Computed values

Ti3P2SI (P3m1) by r2SCAN+D4 (remark: the magnetic order is undecided) -> maximum local magnetic moment 0.29 μB, volume magnetization μ0M 0.00 T, abs(P(EF)) 0.00 %, ferromagnetic stabilization energy relative to the lowest competing magnetic order 0.0 meV per magnetic atom
Gd12Ga4O23 (Pm) by r2SCAN meta-GGA -> mean atomic volume 14 A^3/atom
CuNbMo2Se6 (P2/m) by r2SCAN+rVV10 -> B0 72 GPa
Ag16ZnIn15Se16S15At (P1) by HSEsol -> mean atomic volume 26 A^3/atom
Mg7MnScGa8Al7O32 (P1) by HSE06 hybrid DFT -> theoretical bandgap 3.6 eV
Ni2RhSi6 (I4/mmm) by r2SCAN meta-GGA -> B0 172 GPa
CuV2O5 (P-1) by r2SCANh -> theoretical lowest direct bandgap 1.23 eV, ρ 4.49 g/cm³, E_hull (compound itself excluded from the hull) 12 meV per atom
MnNi2Ga4 (R-3m) by r2SCAN meta-GGA -> ΔHf -0.3 eV/atom